DFT results

compound; symmetry; case; method; square root of the one-axis MSD of potassium atoms at 298 K calculated with the r²SCAN functional [Å]
KMn4O8; Cm, no. 8; element: K; r2SCAN, harmonic; 0.155